Task: estimate the PBEsol result for Ta6PdPt in Pm-3 (-0.8% uniaxial strain along [111]).
Answer: calculated band gap 0.00 eV

Task: estimate the PBEsol result for KLaSn2O6 in P4/mmm (-2.4% uniaxial strain along [100]).
Answer: calculated smallest direct gap 2.131 eV

Task: estimate the LDA result for CuAl8 in I4/mmm (-1% biaxial strain in the (001) plane).
Answer: density of states within about 0.2 eV of the Fermi level 0.321 states/eV per atom

Q: What does LDA give for ZnPt3Sr2Sb4 in #115?
A: The density of states within about 0.2 eV of the Fermi level is 0.309 states/eV per atom.